DFT results

When Ca1 Ga1 N1 (P4/nmm) (biaxial ε_∥ = -0.8%, (001) plane) is calculated with PET-OMAD-S (machine-learned potential), the energy relative to the unstrained cell is 1.129 meV/atom and the mean in-plane stress, positive in tension is -1.480 GPa.